DFT results

compound & system & functional & remark & result \\
\hline
amorphous In-Ga-Zn-O (In:Ga:Zn = 1:2:1) & metal atom (of those within 4 Å) whose 1s level changes most at an O vacancy (charge +2) & LAK ΔSCF on r²SCAN geometries & not checked against measurements; a learned potential made the glass; without the cell's charged background, about 0.2 eV higher per unit of positive charge; some sites include a lasting rearrangement of the glass & core-level Zn 2p binding-energy shift (relative to its element's mean in the defect-free film, mean over 12 sites where that is Zn) 0.68 eV; core-level Zn 2p binding-energy shift (relative to its element's mean in the defect-free film, lowest of 12 sites where that is Zn) -0.26 eV; core-level Zn 2p binding-energy shift (relative to its element's mean in the defect-free film, highest of 12 sites where that is Zn) 1.10 eV; core-level Zn 2p binding-energy shift (relative to its element's mean in the defect-free film, mean over the 6 sites where it's bonded to 3 O) 0.81 eV; core-level Zn 2p binding-energy shift (relative to its element's mean in the defect-free film, mean over the 6 sites where it's bonded to 4 O) 0.55 eV \\
In-Zn-O in the amorphous phase (In:Zn at. ratio 1:1) & Zn atom (neighbours O at 1.88, 1.90 and 1.91 Å; nearest metal Zn at 2.70 Å; 2.88 Å from the defect) at interstitial H (charge +1; as a hydroxyl; nearest metals Zn at 2.5 Å, Zn at 2.5 Å, In at 2.6 Å, Zn at 2.9 Å and Zn at 2.9 Å) & LAK ΔSCF on r²SCAN geometries & not checked against measurements; a learned potential made the glass; without the cell's charged background, about 0.2 eV higher per unit of positive charge & core-level Zn 2p binding-energy shift (relative to its element's mean in the defect-free film) 0.76 eV \\
amorphous In-Ga-Zn-O (In:Ga:Zn = 1:3:6) & Zn atom (with a share of the trapped electrons; neighbours O at 1.95, 2.06 and 2.10 Å; nearest metal Zn at 2.42 Å; 2.85 Å from the defect) at interstitial H (charge -1; as a hydroxyl; nearest metals Zn at 2.6 Å, Zn at 2.7 Å, Zn at 2.9 Å, Ga at 3.0 Å and In at 3.2 Å) & HSE06 ΔSCF on r²SCAN geometries & not checked against measurements; a learned potential made the glass; it may ionize in a larger cell; metals trap two of the electrons, and in HSE06 such forms are almost never as stable as charge +1; without the cell's charged background, about 0.2 eV higher per unit of positive charge & core-level Zn 2p binding-energy shift (relative to its element's mean in the defect-free film) -0.29 eV \\
amorphous InGaZnO4 of low density (5.24 g/cm³) & Zn atom (neighbours O at 1.88, 1.89 and 1.93 Å; nearest metal Ga at 3.07 Å; 2.64 Å from the defect) at an O vacancy (charge +2; the missing O was bonded to 1 In, 1 Ga and 1 Zn; nearest metals Ga at 2.4 Å, In at 2.5 Å, Zn at 2.6 Å, Ga at 2.8 Å and Zn at 3.3 Å) & r²SCAN ΔSCF & not checked against measurements; a learned potential made the glass; without the cell's charged background, about 0.2 eV higher per unit of positive charge & core-level Zn 2p binding-energy shift (relative to its element's mean in the defect-free film) 0.87 eV \\
Ga-Zn-O in the amorphous phase (Ga:Zn at. ratio 1:1) & Zn atom (with a share of the trapped electrons; neighbours O at 2.00, 2.09 and 2.17 Å; nearest metal Ga at 2.44 Å; 5.45 Å from the defect) at an O vacancy holding one H (charge -1; as H on metal; the missing O was bonded to 2 Ga and 1 Zn; nearest metals Zn at 1.7 Å, Ga at 1.9 Å, Zn at 2.5 Å, Zn at 3.0 Å and Ga at 3.1 Å) & r²SCAN ΔSCF & not checked against measurements; a learned potential made the glass; metals trap two of the electrons; includes a lasting rearrangement of the glass; without the cell's charged background, about 0.2 eV higher per unit of positive charge & core-level Zn 2p binding-energy shift (relative to its element's mean in the defect-free film) 0.08 eV \\
amorphous Ga-Zn oxide (Ga:Zn = 2:1) & Zn atom (with a share of the trapped electrons; neighbours O at 1.91 and 1.96 Å; nearest metal Ga at 2.32 Å; 1.83 Å from the defect) at an O vacancy holding one H (charge -1; as H on metal; the missing O was bonded to 2 Ga and 1 Zn; nearest metals Ga at 1.4 Å, Zn at 1.8 Å, Ga at 2.2 Å, Ga at 3.1 Å and Ga at 3.2 Å) & LAK ΔSCF on r²SCAN geometries & not checked against measurements; a learned potential made the glass; metals trap two of the electrons; without the cell's charged background, about 0.2 eV higher per unit of positive charge & core-level Zn 2p binding-energy shift (relative to its element's mean in the defect-free film) 0.30 eV \\